With r2SCAN, we obtain for Ru substituting for Si at the tetragonal MoSi2(110)/Ti-terminated TiN(111) coincidence interface (one impurity atom per 0.71 nm², near-coincidence match of 4:9 surface cells, in-plane rotation 0.1°, misfit accommodated by straining TiN 0.9% and 0.6%) (remark: this method missed its lab check; an idealized interface, with no sites tried inside the TiN; may not be fully relaxed; the conductor would break within itself first) a Rice-Wang ΔW_sep per solute, solute retained on the cleaved MoSi2 surface (< 0 embrittling) of -0.72 eV and a segregation-induced change in W_sep per unit area (solute staying on the MoSi2 fracture surface) of -0.16 J/m^2.

With r2SCAN on HSE06 geometries, we obtain for P on Si's site next to Ti on Si's site in β-Si3N4 in P63/m (charge -2, spin 1/2, about C1 symmetry, nucleus: Si with 4 N at 1.68 to 1.75 Å, 3.1 Å from the atom with the most spin, the higher in isotropic coupling's size of 2 such) a N↑ − N↓ in the atom's Voronoi cell of 0.008 electrons.

With LAK + defect scattering theory, we obtain for a C_i-V_Al pair in tetragonal Al3Hf in I4/mmm (vacancy on the 4d Al site, in a hole beside the vacant site, D022 structure) (remark: not checked against measurements) an isotropic average of the dilute-limit defect resistivity per at.% of 26.0 μΩ cm per at.%.

Calculations on a Sb_Si-Se_Si pair in c-Si (charge 0, spin 1/2, about C3v symmetry, nucleus: Si with 4 Si at 2.36 Å, 4.46 Å from the atom with the most spin, mean of 3 alike) with HSE06 (remark: probably depends on the cell's size; the isotropic part lacks core polarization) yield an isotropic hyperfine constant a(²⁹Si) of -14.6 MHz and a b(²⁹Si) (A∥ = a + 2b) of 0.09 MHz.